First-principles data

Crystal	Symmetry	Case	Method	Remark	Result
interface of GaP with In₀.₀₆₂₅Al₀.₁₈₇₅Ga₀.₇₅P, (110) orientation, at the in-plane lattice constant of GaP	-	-	HSE06 + spin-orbit coupling	-	electron barrier from the first layer into the second -0.126 eV; hole barrier from the first layer into the second 0.0597 eV; computed first layer's gap 2.22 eV; computed second layer's gap 2.15 eV
BP(110) [F-43m]/AgScO₂(01-12) [R-3m] heterojunction, lattice match 4	-	-	r²SCAN+rVV10 with HSE06 band edges	-	valence offset (film less substrate) 1.77 eV; conduction offset (film less substrate) 0.193 eV
BeO(11-20) [P6₃mc]/RbBr(110) [Fm-3m]	-	-	r²SCAN+rVV10	-	work of separation 0.363 J/m²; shortest distance across 2.49 Å; interface dipole 0.816 eV
TmAu(111) [Pm-3m]/BaMg₂Sb₂(0001) [P-3m1], lattice match 2	-	-	r²SCAN+rVV10	-	shortest distance across 3.01 Å; interface dipole 0.181 eV
Fm-3m CoSi2(111) on R-3c CaCO3(0001)	-	-	r²SCAN+rVV10 with HSE06 band edges	this method failed a lab check: a barrier's change between two metals on one substrate	electron barrier 3.21 eV; hole barrier 3.92 eV
Ti₂GaN(0001) [P6₃/mmc]/BaAg₅(0001) [P6/mmm]	-	-	r²SCAN+rVV10	-	work of separation 3.22 J/m²; shortest distance across 2.84 Å; contact potential 0.723 eV
R3m BaTiO3(11-20) on Pnma LaFeO3(100)	-	-	r²SCAN+rVV10	-	work of separation 2.88 J/m²; shortest distance across 1.93 Å; interface dipole -0.287 eV
Ni(100) [Fm-3m]/MnF₂(100) [P4₂/mnm]	-	-	r²SCAN+rVV10	this method failed a lab check: work of separation	work of separation 1.08 J/m²
RhIr	R-3m	dilute Cu solute	r2SCAN	-	heat of solution of Cu 0.36 eV; heat of solution of Cu at saturation 0.36 eV; change of volume by one atom of Cu -2.0 Å³
I-42d CuBS2(103) on P-421m BaSe3(101)	-	-	r²SCAN+rVV10	-	work of separation 0.671 J/m²; shortest distance across 2.30 Å; interface dipole 0.566 eV
NiS(11-20) [R3m]/HfS₃(001) [P2₁/m], lattice match 2	-	-	r²SCAN+rVV10	this method failed a lab check: work of separation	work of separation 0.317 J/m²
Tl(10-10) [P6₃/mmc]/Pb₂ZrTiO₆(110) [I4mm] [perovskite (100)]	-	-	r²SCAN+rVV10	-	shortest distance across 2.83 Å; interface dipole 0.304 eV
LaGa₂(0001) [P6/mmm]/YVO₄(100) [I4₁/amd]	-	-	r²SCAN+rVV10	this method failed a lab check: work of separation	work of separation 2.03 J/m²
CuAl(001) [C2/m]/SiSe₂(010) [Ibam]	-	-	r²SCAN+rVV10	this method failed a lab check: work of separation	work of separation 0.614 J/m²
C2/c Nb2O5(100) on Pbcm TlF(100)	-	-	r²SCAN+rVV10	-	work of separation 0.685 J/m²; shortest distance across 2.10 Å; interface dipole 1.86 eV
Na(110)–orthorhombic perovskite-structured LaScO₃(100) interface	-	-	r²SCAN+rVV10	-	spacing 1.98 Å